crystal	case	theory	remark	result
gaseous Mo(OEt)	name: ethoxomolybdenum	binary-encounter-Bethe (BEB) theory on G0W0 levels//ωB97X-D3(BJ)	not checked against measurements	total electron-impact ionization cross section at 8 eV 0.147 Å²; total electron-impact ionization cross section at 10 eV 1.03 Å²; total electron-impact ionization cross section at 12 eV 2.22 Å²; total electron-impact ionization cross section at 15 eV 4.12 Å²; total electron-impact ionization cross section at 20 eV 7.27 Å²; total electron-impact ionization cross section at 30 eV 11.3 Å²
gaseous Mo(PMe3)2	name: bis(trimethylphosphine)molybdenum	binary-encounter-Bethe (BEB) theory on G0W0 levels//ωB97X-D3(BJ)	not checked against measurements	total electron-impact ionization cross section at 8 eV 5.85 Å²; total electron-impact ionization cross section at 10 eV 8.66 Å²; total electron-impact ionization cross section at 12 eV 11.3 Å²; total electron-impact ionization cross section at 15 eV 15.7 Å²; total electron-impact ionization cross section at 20 eV 23.9 Å²; total electron-impact ionization cross section at 30 eV 34.0 Å²
gaseous Cr(CO)4(CNMe)	name: tetracarbonyl(methyl isocyanide)chromium	binary-encounter-Bethe (BEB) theory on G0W0 levels//ωB97X-D3(BJ)	not checked against measurements	total electron-impact ionization cross section at 8 eV 0.294 Å²; total electron-impact ionization cross section at 10 eV 1.06 Å²; total electron-impact ionization cross section at 12 eV 1.76 Å²; total electron-impact ionization cross section at 15 eV 3.16 Å²; total electron-impact ionization cross section at 20 eV 7.61 Å²; total electron-impact ionization cross section at 30 eV 14.8 Å²
gaseous MoO2(Me-amd)	name: (N,N'-dimethylacetamidinato)dioxomolybdenum	binary-encounter-Bethe (BEB) theory on Hartree-Fock orbitals with an ωB97M-V threshold	not checked against measurements	total electron-impact ionization cross section at 8 eV 0.0159 Å²; total electron-impact ionization cross section at 10 eV 0.177 Å²; total electron-impact ionization cross section at 12 eV 0.576 Å²; total electron-impact ionization cross section at 15 eV 1.80 Å²
gaseous Ti(OtBu)2	name: bis(tert-butoxo)titanium	binary-encounter-Bethe (BEB) theory on G0W0 levels//ωB97X-D3(BJ)	not checked against measurements	total electron-impact ionization cross section at 8 eV 0.244 Å²; total electron-impact ionization cross section at 10 eV 0.656 Å²; total electron-impact ionization cross section at 12 eV 1.69 Å²; total electron-impact ionization cross section at 15 eV 4.73 Å²; total electron-impact ionization cross section at 20 eV 11.7 Å²; total electron-impact ionization cross section at 30 eV 21.6 Å²
gaseous SiF(NMe2)2	name: bis(dimethylamido)fluorosilicon	binary-encounter-Bethe (BEB) theory on G0W0 levels//ωB97X-D3(BJ)	not checked against measurements	total electron-impact ionization cross section at 8 eV 0.0387 Å²; total electron-impact ionization cross section at 10 eV 0.505 Å²; total electron-impact ionization cross section at 12 eV 1.29 Å²; total electron-impact ionization cross section at 15 eV 2.91 Å²; total electron-impact ionization cross section at 20 eV 7.29 Å²; total electron-impact ionization cross section at 30 eV 14.0 Å²
gaseous Mo(C2Me2)(CO)4	name: (2-butyne)tetracarbonylmolybdenum	binary-encounter-Bethe (BEB) theory on G0W0 levels//ωB97X-D3(BJ)	not checked against measurements	total electron-impact ionization cross section at 8 eV 0.127 Å²; total electron-impact ionization cross section at 10 eV 1.00 Å²; total electron-impact ionization cross section at 12 eV 2.37 Å²; total electron-impact ionization cross section at 15 eV 4.42 Å²; total electron-impact ionization cross section at 20 eV 10.2 Å²; total electron-impact ionization cross section at 30 eV 19.0 Å²
gaseous Ru(NMe2)	name: (dimethylamido)ruthenium	binary-encounter-Bethe (BEB) theory on G0W0 levels//ωB97X-D3(BJ)	not checked against measurements	total electron-impact ionization cross section at 8 eV 0.548 Å²; total electron-impact ionization cross section at 10 eV 1.95 Å²; total electron-impact ionization cross section at 12 eV 3.41 Å²; total electron-impact ionization cross section at 15 eV 5.65 Å²; total electron-impact ionization cross section at 20 eV 9.36 Å²; total electron-impact ionization cross section at 30 eV 14.0 Å²
gaseous Cu(Me-amd)2	name: bis(N,N'-dimethylacetamidinato)copper	binary-encounter-Bethe (BEB) theory on G0W0 levels//ωB97X-D3(BJ)	not checked against measurements	total electron-impact ionization cross section at 8 eV 0.258 Å²; total electron-impact ionization cross section at 10 eV 1.21 Å²; total electron-impact ionization cross section at 12 eV 2.73 Å²; total electron-impact ionization cross section at 15 eV 5.89 Å²; total electron-impact ionization cross section at 20 eV 13.3 Å²; total electron-impact ionization cross section at 30 eV 24.1 Å²
gaseous Mn(EtCp)	name: (ethylcyclopentadienyl)manganese	binary-encounter-Bethe (BEB) theory on G0W0 levels//ωB97X-D3(BJ)	not checked against measurements	total electron-impact ionization cross section at 8 eV 0.270 Å²; total electron-impact ionization cross section at 10 eV 1.29 Å²; total electron-impact ionization cross section at 12 eV 2.35 Å²; total electron-impact ionization cross section at 15 eV 4.73 Å²; total electron-impact ionization cross section at 20 eV 9.25 Å²; total electron-impact ionization cross section at 30 eV 15.7 Å²
gaseous Ru(NH2)3	name: triamidoruthenium	binary-encounter-Bethe (BEB) theory on G0W0 levels//ωB97X-D3(BJ)	not checked against measurements	total electron-impact ionization cross section at 8 eV 0.00207 Å²; total electron-impact ionization cross section at 10 eV 0.831 Å²; total electron-impact ionization cross section at 12 eV 2.26 Å²; total electron-impact ionization cross section at 15 eV 4.35 Å²; total electron-impact ionization cross section at 20 eV 7.79 Å²; total electron-impact ionization cross section at 30 eV 12.2 Å²
gaseous Rh(CO)(PMe3)	name: carbonyl(trimethylphosphine)rhodium	binary-encounter-Bethe (BEB) theory on G0W0 levels//ωB97X-D3(BJ)	not checked against measurements	total electron-impact ionization cross section at 8 eV 0.342 Å²; total electron-impact ionization cross section at 10 eV 1.61 Å²; total electron-impact ionization cross section at 12 eV 3.14 Å²; total electron-impact ionization cross section at 15 eV 5.65 Å²; total electron-impact ionization cross section at 20 eV 10.9 Å²; total electron-impact ionization cross section at 30 eV 18.1 Å²
gaseous AlH2(NEtMe2)	name: (ethyldimethylamine)dihydridoaluminium	binary-encounter-Bethe (BEB) theory on G0W0 levels//ωB97X-D3(BJ)	not checked against measurements	total electron-impact ionization cross section at 8 eV 0.649 Å²; total electron-impact ionization cross section at 10 eV 1.30 Å²; total electron-impact ionization cross section at 12 eV 2.30 Å²; total electron-impact ionization cross section at 15 eV 4.22 Å²; total electron-impact ionization cross section at 20 eV 8.30 Å²; total electron-impact ionization cross section at 30 eV 14.0 Å²
gaseous TaH2F	name: fluorodihydridotantalum	binary-encounter-Bethe (BEB) theory on G0W0 levels//ωB97X-D3(BJ)	not checked against measurements	total electron-impact ionization cross section at 8 eV 0.00770 Å²; total electron-impact ionization cross section at 10 eV 0.367 Å²; total electron-impact ionization cross section at 12 eV 0.873 Å²; total electron-impact ionization cross section at 15 eV 2.04 Å²; total electron-impact ionization cross section at 20 eV 3.80 Å²; total electron-impact ionization cross section at 30 eV 5.92 Å²
gaseous CrCp(CO)2(NO)	name: dicarbonyl(cyclopentadienyl)(nitrosyl)chromium	binary-encounter-Bethe (BEB) theory on G0W0 levels//ωB97X-D3(BJ)	not checked against measurements	total electron-impact ionization cross section at 8 eV 0.0404 Å²; total electron-impact ionization cross section at 10 eV 0.648 Å²; total electron-impact ionization cross section at 12 eV 1.71 Å²; total electron-impact ionization cross section at 15 eV 3.48 Å²; total electron-impact ionization cross section at 20 eV 8.14 Å²; total electron-impact ionization cross section at 30 eV 15.7 Å²
gaseous Ti(OiPr)2	name: diisopropoxotitanium	binary-encounter-Bethe (BEB) theory on G0W0 levels//ωB97X-D3(BJ)	not checked against measurements	total electron-impact ionization cross section at 8 eV 0.230 Å²; total electron-impact ionization cross section at 10 eV 0.614 Å²; total electron-impact ionization cross section at 12 eV 1.60 Å²; total electron-impact ionization cross section at 15 eV 4.09 Å²; total electron-impact ionization cross section at 20 eV 9.68 Å²; total electron-impact ionization cross section at 30 eV 17.7 Å²